| formula | system | theory | remark | result |
|---|---|---|---|---|
| saddle point for B migration into the Si-terminated (011) surface of PtSi | b < a < c, 1.3 B/nm², between the shallow (≤ 2.37 Å) and deeper (2.37–4.73 Å) most stable sites | rev-vdW-DF2 | - | height of the boron atom over the uppermost atoms of the pristine surface -3.23 Å; shortest B–Si distance 1.90 Å; shortest B–Pt distance 2.00 Å; B Bader charge -0.30 e |
| subsurface interstitial B under the Cu(100) surface | 1.7 B atoms/nm², most stable site up to 2.15 Å deep | rev-vdW-DF2 | a host atom moved far off its site; metastable, as a structure with a displaced host atom lies lower | height of the boron atom over the uppermost atoms of the pristine surface -0.63 Å; shortest B–Cu distance 1.95 Å; B Bader charge -0.20 e |
| B substituting for one Ni atom 4.0 Å beneath the (111) surface of ferromagnetic Ni | - | rev-vdW-DF2 | - | height of the boron atom over the uppermost atoms of the pristine surface -4.22 Å; off-site relaxation distance of boron 0.40 Å; shortest B–Ni distance 2.15 Å; B Bader charge -0.10 e; change in slab magnetic moment -2.0 Bohr magnetons; greatest distance moved by a host atom 0.16 Å |